non-crystalline InGaZnO<sub>4</sub> formed by cooling at 3 kelvin per picosecond, O atom (bonded to 2 Ga and 2 Zn; 3.01 Å from the defect) at an O vacancy (charge 0; the missing O was bonded to 1 In and 2 Ga; nearest metals Ga at 1.5 Å, Ga at 1.7 Å, In at 2.4 Å, In at 3.2 Å and Ga at 3.6 Å)
functional: r2SCAN
remark: such values missed their lab check; a learned potential made the glass
quadrupole coupling C_Q of ¹⁷O: -2.58 MHz
field-gradient asymmetry η: 0.12